DFT results

compound	case	method	remark	ω_harm [cm-1]
α-cristobalite SiO₂(101) slab bearing 4.9 single silanols (≡Si-OH) per square nanometer of surface	band of the O-H stretch of OH bonded to Si (one mode per cell) at the reacting site after the step O-SiMe3* + SiCl4 → O-SiCl3* + SiMe3Cl (earlier: SiMe3(NMe2) binds at O-H and loses NMe2 as HNMe2), 1.6 nm² per periodic cell	rev-vdW-DF2	such values missed their lab check in r2SCAN+rVV10; the product may have lower forms	3712